hybrid DFT (HSE06) predicts that Ni2CuGa (I4/mmm) has a volume of 11 Å³ per atom.